Simulation summary

We ran harmonic transition-state theory on RPBE//rev-vdW-DF2 on the dissociation of adsorbed SiH2Cl2 into adsorbed SiHCl2 and H on CO-precovered Ni/Si-terminated NiSi(111) (8.6 CO/nm²) (in-plane cell area 1.16 nm²) (remark: the barrier may be too high, as the path starts above the reactants' lowest state) and found that its log10 of the reaction probability per collision from the gas (300 °C, if the layer doesn't block it) is -25.1. We ran harmonic transition-state theory on RPBE//rev-vdW-DF2 on the reaction SiH3Cl* → SiH2Cl* + H* on Si-terminated NbSi2(10-12) precovered with 3.9 N(CH3)2 per nm² (in-plane cell area 1.53 nm²) (remark: the layer rearranges into a higher form than its reference, and a lower one may exist; any barrier to entering the layer is left out) and found that its log10 of the reaction probability per collision from the gas (300 °C, if the layer doesn't block it) is -11.8. When the reaction MoBr4* → MoBr3* + Br* on Mo(110) precovered with 3.6 C2H5 per nm² (1.12 nm² cell) is calculated with harmonic transition-state theory on rev-vdW-DF2 (remark: this method missed its lab check on clean surfaces' barriers; the saddle has no imaginary mode on a rigid slab; an earlier saddle may be higher; may be too fast, as any rise to the separated fragments isn't counted; further bonds break past the saddle), the log10 of the reaction probability per collision from the gas (300 °C, if the layer doesn't block it) is 0.0. We ran harmonic transition-state theory on RPBE//rev-vdW-DF2 on the reaction (CH3)2NNH2* → N(CH3)2* + NH2* on Ru(0001) precovered with 9.8 CO per nm² (1.02 nm² cell) (remark: the layer rearranges into a higher form than its reference, and a lower one may exist; any barrier to entering the layer is left out; may be too fast, as any rise to the separated fragments isn't counted) and found that its log10 of the reaction probability per collision from the gas (300 °C, if the layer doesn't block it) is -23.5. We ran harmonic transition-state theory on RPBE//rev-vdW-DF2 on the reaction Rh(CH2CHCH2)(CO)2* → Rh(CH2CHCH)(CO)2* + H* on Rh(211) precovered with 7.5 CO per nm² (1.07 nm² cell) (remark: the barrier may be too high, as the path starts above the reactants' lowest state; the layer rearranges into a higher form than its reference, and a lower one may exist; may be too fast, as any rise to the separated fragments isn't counted) and found that its log10 of the reaction probability per collision from the gas (300 °C, if the layer doesn't block it) is -22.6. When the reaction Al(CH3)3* → Al(CH3)2* + CH3* on Al-terminated γ-TiAl(110) precovered with 6.6 I per nm² (in-plane cell area 1.37 nm²) is calculated with harmonic transition-state theory on RPBE//rev-vdW-DF2 (remark: the saddle has no imaginary mode on a rigid slab; the surface itself rearranges; the layer rearranges into a higher form than its reference, and a lower one may exist; may include a further rebuilding of the surface; getting through the layer probably has a higher barrier; may be too fast, as any rise to the separated fragments isn't counted), the log10 of the reaction probability per collision from the gas (300 °C, if the layer doesn't block it) is -36.3. We ran harmonic transition-state theory on rev-vdW-DF2 on the formation of ScBr2* and Br* from ScBr3* on the Al/Sc-terminated Al3Sc(111) slab at an initial coverage of 10.3 Sc* per nm² (in-plane cell area 1.16 nm²) (remark: this method missed its lab check on clean surfaces' barriers; may be too fast, as any rise to the separated fragments isn't counted) and found that its log10 of the reaction probability per collision from the gas (300 °C) is 0.0. When WF6* → WF5* + F* on Cl-precovered, Si-terminated tetragonal WSi2(112) (6.4 Cl/nm²) (in-plane cell area 1.24 nm²) is calculated with harmonic transition-state theory on RPBE//rev-vdW-DF2 (remark: the layer has a lower arrangement that the search missed; the surface itself rearranges; may include a further rebuilding of the surface; may be too fast, as any rise to the separated fragments isn't counted), the log10 of the reaction probability per collision from the gas (300 °C, if the layer doesn't block it) is -11.3. When Co(CO)3(NO)* → Co(CO)3* + NO* on the Al/Co-terminated CoAl(110) surface with 14.3 preadsorbed Al atoms/nm² (in-plane cell area 0.91 nm²) is calculated with harmonic transition-state theory on rev-vdW-DF2 (remark: this method missed its lab check on clean surfaces' barriers; the surface itself rearranges; only an estimate, as no saddle converged; may be too fast, as any rise to the separated fragments isn't counted), the log10 of the reaction probability per collision from the gas (300 °C) is 0.0. We ran harmonic transition-state theory on r²SCAN+rVV10//rev-vdW-DF2 on SiHCl3* scission to SiHCl2* + Cl* over Ni-terminated δ-phase Ni2Si (100) (lattice axes b < a < c) carrying 5.7 preadsorbed CO per nm² (in-plane cell area 1.05 nm²) (remark: the same calculation in rev-vdW-DF2 missed its lab check on clean surfaces' barriers; the saddle has no imaginary mode on a rigid slab; the layer rearranges into a higher form than its reference, and a lower one may exist; the barrier may be too low, as DFT didn't follow the whole path) and found that its log10 of the reaction probability per collision from the gas (300 °C, if the layer doesn't block it) is -1.9. When the elementary step Ta(CH3)3Cl2* → Ta(CH2)(CH3)2Cl2* + H* on the Si-terminated (10-12) surface of TaSi2 at a preadsorbed Si coverage of 11.8 nm⁻² (in-plane cell area 1.53 nm²) is calculated with harmonic transition-state theory on RPBE//rev-vdW-DF2 (remark: the surface itself rearranges; only an estimate, as no saddle converged; may be too fast, as any rise to the separated fragments isn't counted), the log10 of the reaction probability per collision from the gas (300 °C) is -25.1. We ran harmonic transition-state theory on rev-vdW-DF2 on the reaction Ti(N(CH3)2)2Cl2* → Ti(N(CH3)2)2Cl* + Cl* on Al-terminated Al3Ti(110) precovered with 17.1 H per nm² (1.4 nm² cell) (remark: this method missed its lab check on clean surfaces' barriers; the barrier may be far too high, as the path may not begin at the reactant's lowest pose; the layer rearranges into a higher form than its reference, and a lower one may exist; the search may have missed a lower arrangement of the layer; any barrier to entering the layer is left out; may be too fast, as any rise to the separated fragments isn't counted) and found that its log10 of the reaction probability per collision from the gas (300 °C, if the layer doesn't block it) is -0.2. We ran harmonic transition-state theory on rev-vdW-DF2 on the reaction Rh(CH2CHCH2)(CO)2* → Rh(CH2CHCH)(CO)2* + H* on Si-terminated MnP-type RhSi(011) (axes b < a < c) precovered with 12.6 Si per nm² (1.58 nm² cell) (remark: this method missed its lab check on clean surfaces' barriers; the surface itself rearranges; the search may have missed a lower arrangement of the layer; may be too fast, as any rise to the separated fragments isn't counted) and found that its log10 of the reaction probability per collision from the gas (300 °C) is 0.0. When the elementary step Si3H8* → SiH3SiH2* + SiH3* on Ru/Si-terminated RuSi(110) in the CsCl structure, precovered with 14.4 Si nm⁻² (in-plane cell area 0.97 nm²) is calculated with harmonic transition-state theory on RPBE//rev-vdW-DF2, the log10 of the reaction probability per collision from the gas (300 °C) is -19.3. When the reaction SiCl4* → SiCl3* + Cl* on Si-terminated Mo3Si(110) precovered with 3.7 N(CH3)2 per nm² (in-plane cell area 1.35 nm²) is calculated with harmonic transition-state theory on RPBE//rev-vdW-DF2 (remark: the search may have missed a lower arrangement of the layer; DFT didn't follow the whole path; may be too fast, as any rise to the separated fragments isn't counted), the log10 of the reaction probability per collision from the gas (300 °C, if the layer doesn't block it) is -28.8. When the reaction Ir(C2H4)2(Cp)* → Ir(cyclo[CCHCHCHCH])(C2H4)2* + H* on Ir(211) precovered with 7.7 CO per nm² (1.82 nm² cell) is calculated with harmonic transition-state theory on r²SCAN+rVV10//rev-vdW-DF2 (remark: the same calculation in rev-vdW-DF2 missed its lab check on clean surfaces' barriers; the barrier may be far too high, as the top wasn't joined to the reactant; any barrier to entering the layer is left out; no saddle, as the path falls straight to the products; may be too fast, as any rise to the separated fragments isn't counted), the log10 of the reaction probability per collision from the gas (300 °C, if the layer doesn't block it) is 0.0. When the decomposition of SiH2Cl2* into SiHCl2* and H* over Si-terminated C54 TiSi2(111) with N(CH3)2 preadsorbed at 3.7 × 10¹⁴ cm⁻² (in-plane cell area 1.36 nm²) is calculated with harmonic transition-state theory on RPBE//rev-vdW-DF2 (remark: the layer rearranges into a higher form than its reference, and a lower one may exist; any barrier to entering the layer is left out), the log10 of the reaction probability per collision from the gas (300 °C, if the layer doesn't block it) is -18.1. We ran harmonic transition-state theory on rev-vdW-DF2 on the reaction Co(iPr-dad)2* → Co(CH3CH(CH3)NCHCNCH(CH3)CH3)(iPr-dad)* + H* on Co/Si-terminated CoSi(100) precovered with 5.1 Cl per nm² (1.56 nm² cell, iPr-dad: 1,4-diisopropyl-1,4-diazabutadiene) (remark: this method missed its lab check on clean surfaces' barriers; the barrier may be far too high, as the path may not begin at the reactant's lowest pose; any barrier to entering the layer is left out; may be too fast, as any rise to the separated fragments isn't counted) and found that its log10 of the reaction probability per collision from the gas (300 °C, if the layer doesn't block it) is -0.1. We ran harmonic transition-state theory on rev-vdW-DF2 on the reaction SiH2Cl2* → SiH2Cl* + Cl* on Si-terminated NiSi2(111) precovered with 1.7 PF3 per nm² (in-plane cell area 1.15 nm²) (remark: this method missed its lab check on clean surfaces' barriers; any barrier to entering the layer is left out; only an estimate, as no saddle converged) and found that its log10 of the reaction probability per collision from the gas (300 °C, if the layer doesn't block it) is -4.6. When *SiH3CH3 decomposition to *CH3 + *SiH3 over the Si-terminated (111) facet of CoSi2 already covered by 9.9 Cl adatoms per nm² (in-plane cell area 1.12 nm²) is calculated with harmonic transition-state theory on RPBE//rev-vdW-DF2 (remark: the layer has a lower arrangement that the search missed; the surface itself rearranges; may include a further rebuilding of the surface; no saddle, and the path may rise further), the log10 of the reaction probability per collision from the gas (300 °C, if the layer doesn't block it) is -30.7. When the reaction Si3H8* → SiH3SiH2SiH2* + H* on Si-terminated IrSi(011) (axes b < a < c) precovered with 2.5 CH2CHCH2 per nm² (in-plane cell area 1.57 nm²) is calculated with harmonic transition-state theory on r²SCAN+rVV10//rev-vdW-DF2 (remark: the same calculation in rev-vdW-DF2 missed its lab check on clean surfaces' barriers; the saddle has no imaginary mode on a rigid slab; the layer rearranges into a higher form than its reference, and a lower one may exist; any barrier to entering the layer is left out; the saddle is mainly another motion than the bond's breaking), the log10 of the reaction probability per collision from the gas (300 °C, if the layer doesn't block it) is -6.4. When H2* dissociation to 2 H* on Al3Ta(110) (Al-terminated, 8.6 Cl/nm² precoverage) (in-plane cell area 1.4 nm²) is calculated with harmonic transition-state theory on r²SCAN+rVV10//rev-vdW-DF2 (remark: the same calculation in rev-vdW-DF2 missed its lab check on clean surfaces' barriers; the layer has a lower arrangement that the search missed; the surface itself rearranges; may include a further rebuilding of the surface; the saddle is mainly another motion than the bond's breaking), the log10 of the reaction probability per collision from the gas (300 °C, if the layer doesn't block it) is -7.5.